DFT-r2SCAN run on Sr3HfFe2O9 (P-3m1), neutral Sr vacancy (site 2 of 2), 45-atom cell, from the pure elements (remark: doubtful) finished: energy of formation = 8.29 eV
DFT-PBEsol run on FePd2Ni (P2/m), neutral Ni-on-Pd antisite (next to 4 Fe, 2 Ni and 6 Pd), 32-atom cell, from the pure elements finished: energy of formation = 0.07 eV
BEEF-vdW run on tetragonal Ta4Pt (No. 87), neutral Ta antisite on the Pt site, supercell size: 25 atoms, chemical potential limit: Ta-rich (remark: doubtful: it includes the strain energy of another functional's geometry) finished: energy of formation = -0.06 eV
BLYP+D3(BJ) run on rhombohedral In3N2P (No. 146), neutral missing P atom (site 1 of 2), 24-site supercell, all Δμ = 0 relative to the elemental phases (remark: doubtful: it includes the strain energy of another functional's geometry) finished: energy of formation = 1.26 eV
MS-PBEl run on tetragonal SrScSb (No. 139), neutral Sb antisite on the Sc site, 30-site supercell, all Δμ = 0 relative to the elemental phases (remark: doubtful: it includes the strain energy of another functional's geometry) finished: energy of formation = -0.37 eV
rMS-RPBEl run on Ba2Cu3O5 (Cmmm), neutral Cu vacancy (site 2 of 2), 50-atom cell, from the pure elements (remark: doubtful: it includes the strain energy of another functional's geometry) finished: energy of formation = 0.70 eV
DFT-PBEsol run on WAs2 (C2/m), neutral As-on-W antisite, 36-atom cell, As-rich finished: energy of formation = 1.97 eV
PET-MAD-S 1.6 (machine-learned potential) run on hexagonal Pd2AuZn6 (No. 189), neutral Pd antisite on the Zn site (12-fold site), 27-site supercell, all Δμ = 0 relative to the elemental phases finished: energy of formation = -0.46 eV
rVV10 run on Zr2PtS6 (P-3m1), neutral Zr-on-Pt antisite, 36-atom cell, from the pure elements finished: energy of formation = -2.78 eV
BLYP run on tetragonal TaNbSn (No. 107), neutral Nb antisite on the Ta site, 27-site supercell, all Δμ = 0 relative to the elemental phases (remark: doubtful: it includes the strain energy of another functional's geometry) finished: energy of formation = -0.21 eV
r2SCAN+SOC run on trigonal Hf2ZrC2N (No. 164), neutral Zr antisite on the Hf site, 24-site supercell, all Δμ = 0 relative to the elemental phases (remark: doubtful: it includes the strain energy of another functional's geometry) finished: energy of formation = 0.08 eV
PET-OMAD-S (machine-learned potential) run on In2GaAlAs4 (P-4m2), neutral In vacancy, 32-atom cell, from the pure elements finished: energy of formation = 3.10 eV
DFT-PBEsol run on Zr4Ru (I4/m), neutral Zr vacancy, 25-atom cell, Ru-rich finished: energy of formation = 2.26 eV
DFT-r2SCAN run on trigonal GeSi11 (No. 157), neutral missing Si atom (site 1 of 5), supercell size: 36 atoms, chemical potential limit: Ge-rich finished: energy of formation = 3.86 eV
DFT-HSE06 run on trigonal Sc2Rh3Ga (No. 164), neutral missing Rh atom (next to 3 Ga and 5 Sc), 36-site supercell, all Δμ = 0 relative to the elemental phases (remark: doubtful: it includes the strain energy of another functional's geometry) finished: energy of formation = 2.46 eV
DFT-HSE06 run on tetragonal Ti2Ir6B (No. 123), neutral missing Ir atom (13-fold site), 36-site supercell, all Δμ = 0 relative to the elemental phases (remark: doubtful: it includes the strain energy of another functional's geometry) finished: energy of formation = 1.76 eV
HSE06+D3(BJ) run on trigonal Hf3PtSe8 (No. 164), neutral Hf self-interstitial, 36-site supercell, all Δμ = 0 relative to the elemental phases (remark: doubtful: it includes the strain energy of another functional's geometry) finished: energy of formation = -0.68 eV
DFT-PBEsol run on Zn3Al (P4/mmm), neutral Al vacancy, 32-atom cell, Al-rich (remark: doubtful) finished: energy of formation = 0.34 eV
DFT-r2SCAN run on trigonal Be3HgZn2Te6 (No. 156), neutral missing Be atom (site 2 of 3), 36-site supercell, all Δμ = 0 relative to the elemental phases finished: energy of formation = 1.56 eV
DFT-r2SCAN run on orthorhombic CsKSb3 (No. 69), neutral Sb self-interstitial, 30-site supercell, all Δμ = 0 relative to the elemental phases finished: energy of formation = 0.86 eV
DFT-r2SCAN run on Ti2MoSi2 (P4/mbm), neutral Ti-on-Mo antisite, 40-atom cell, from the pure elements finished: energy of formation = -0.37 eV
DFT-HSE06 run on Ge6SnSe8, neutral Sn antisite on the Se site (next to 2 Ge and 1 Sn) in a sheet, 30-site supercell, all Δμ = 0 relative to the elemental phases (remark: doubtful: it includes the strain energy of another functional's geometry) finished: energy of formation = 1.56 eV
r2SCAN+D3(BJ) run on trigonal ordered TiMoS2.5Se1.5 (No. 156), neutral missing Mo atom (next to 3 S and 3 Se), 36-site supercell, all Δμ = 0 relative to the elemental phases finished: energy of formation = 5.95 eV
SG4 run on Ga6Al2NP7 (Pm), neutral Ga vacancy (site 2 of 6), 32-atom cell, from the pure elements (remark: doubtful: it includes the strain energy of another functional's geometry) finished: energy of formation = 4.31 eV